Simulation summary

According to DFT (LDA), monoclinic AgZnGaSe3 in Cm, monoclinic has an E_f of -0.48 eV/atom.
At the WC level, tetragonal V2Ni2GeSi in P4mm, tetragonal (remark: doubtful: it includes the strain energy of another functional's geometry) shows an E_f of -0.43 eV/atom.
At the DFT-r2SCAN level, BaCaNi2Ru2Ge4 in C222 shows an E_f of -0.50 eV/atom.
According to r2SCAN+D3(BJ), hexagonal LuHBr2 in P63/mmc, hexagonal has an E_f of -1.82 eV/atom.
At the DFT-PBEsol level, monoclinic Cd5ZnS4Se2 in Cm, monoclinic shows an E_f of -0.63 eV/atom.
At the SCAN+rVV10 level, monoclinic In2AlGaSbAs3 in Cm, monoclinic shows an E_f of -0.29 eV/atom.
According to DFT-PBEsol, tetragonal LaMgPtGe2 in I-4m2, tetragonal has an E_f of -0.85 eV/atom.
According to DFT (LDA), tetragonal ZrPd2Zn in I4/mmm, tetragonal has an E_f of -0.70 eV/atom.
At the DFT (LDA) level, monoclinic Pb2Sn2S3Se in Cm, monoclinic (remark: doubtful: it includes the strain energy of another functional's geometry) shows an E_f of -0.51 eV/atom.
At the PET-MAD-S 1.6+D3(BJ) (machine-learned potential) level, K2InBiI6 in R-3 shows an E_f of -1.21 eV/atom.
According to PET-OMAD-S (machine-learned potential), Cs2PdS2 in Immm has an E_f of -0.95 eV/atom.
At the r2SCAN+rVV10 level, Ti2S3 in R-3m shows an E_f of -1.60 eV/atom.